MnCrF5 [C2/c] was studied in r2SCAN+U, where its isochoric specific heat at 298 K equals 0.719 J/(g K).